Calculated properties

Calculations on a-Ni55Zr26W9N10 (at.%) with r2SCAN (remark: a learned potential made the glass; not converged) yield a thermopower at 300 K of -0.4 μV/K.

Calculations on W78Al22 metallic glass (at.%) with r2SCAN (remark: a learned potential made the glass; some cells are partly ordered; not converged) yield a thermopower at 300 K of 0.7 μV/K.

With r2SCAN, we obtain for Cu75Y25 metallic glass (remark: a learned potential made the glass; not converged) a thermopower at 300 K of 3.1 μV/K.

Calculations on Cu74Ti26 metallic glass (at.%) with r2SCAN (remark: a learned potential made the glass; some cells are partly ordered; not converged) yield a thermopower at 300 K of 4.4 μV/K.

With r2SCAN, we obtain for Ca55Mg45 metallic glass (at.%) (remark: a learned potential made the glass; not converged) a thermopower at 300 K of 5.5 μV/K.

With r2SCAN, we obtain for a-Ta77N23 (at.%) (remark: a learned potential made the glass; some cells are partly ordered; not converged) a thermopower at 300 K of 3.6 μV/K.

With r2SCAN, we obtain for a-W50B40Si10 (remark: a learned potential made the glass; not converged) a thermopower at 300 K of -0.5 μV/K.

With r2SCAN, we obtain for W63B37 metallic glass (at.%) (remark: a learned potential made the glass; not converged) a thermopower at 300 K of -2.8 μV/K.